With GGA-PBE, we obtain for a sheet of WMoS4 a unit-cell parameter a of 3.185 Å, a lattice constant b of 5.517 Å, a mean nearest-neighbor separation of 2.414 Å, a thickness between the outermost atoms of 3.135 Å, a distance from sulfur to the closest atom in its first coordination shell of 2.412 Å and a first-shell S bond distance (max.) of 2.420 Å.
Calculations on mercury tin sulfide (HgSn3S4) in R-3m with MACE-MPA-0 (machine-learned potential) yield a volume of 24.0 Å³ per atom.
With GGA-PBE, we obtain for K2NaCl3 in P-3m1 a volume of 29.0 Å³ per atom.
Calculations on LaSc2In2N5 in R3m with revPBE yield a conduction-band effective mass of 0.63 m_0.
Calculations on strontium hafnium titanium oxide (Sr2HfTiO6) in I4/m (+3% biaxial (110) strain at constant perpendicular cell length) with GGA-PBEsol yield an E_strain of 28.08 meV atom⁻¹ and a mean in-plane stress σ_∥ (positive = tensile) of 11.21 GPa.
Calculations on samarium cobalt carbide (Sm3Co7C2) in P63/mmc with GGA-PBE (remark: 4f levels left out) yield a calculated E_CBM − E_VBM over the mesh k-points only (may exceed the true E_g, taken as 0 if below 0.1 eV) of 0.00 eV.
With GFN1-xTB (tight binding), we obtain for Al5P3As2 in R3m a bulk modulus of 69 GPa.
Calculations on barium metasilicate in Amm2 (-1% biaxial strain parallel to (001)) with GGA-PBEsol yield a mean in-plane stress σ_∥ (positive = tensile) of -2.624 GPa.
With r²SCAN, we obtain for In2AsBi in P-4m2 a mean density of states in a window of roughly ±0.2 eV centred on E_F of 0.403 states/eV per atom and an average v_F of 10.12 10⁵ m/s.
Calculations on LaBiSc2O6 in P3m1 (at 2.5 GPa) with GGA-PBE yield a volume of 13.7 Å³ per atom.
Calculations on indium gallium aluminum arsenide (InGa2AlAs4) in R3m (under uniaxial strain of -3% in the [0001] direction) with PBE+D4 yield a volume of 24.0 Å³ per atom.
Calculations on ScTaO4 in P21 (+1.5% biaxial strain in the (100) plane) with HSE yield a calculated lowest direct band-gap energy E_dir of 4.687 eV.